With r2SCAN ΔSCF on r2SCAN+rVV10 geometries, we obtain for a C atom (in C9H22N3, which has no bond to the surface; bonded to 3 H and N; one of 2 alike) of reacted N,N'-diisopropyl-N'',N''-dimethylguanidine (turned into C9H22N3 (with H from the slab, with no bond to the surface)) on α-cristobalite SiO2(101) with 4.9 single silanols per nm² (coverage 0.61 per nm²) (remark: not checked against measurements; other products may be lower) a core-level C 1s binding-energy shift (relative to C bonded to 3 H and N in gaseous Hguan) of 0.39 eV, an initial-state part of the C 1s shift (relative to C bonded to 3 H and N in gaseous Hguan) of 1.13 eV and a final-state (screening) part of the C 1s shift (relative to C bonded to 3 H and N in gaseous Hguan) of -0.74 eV.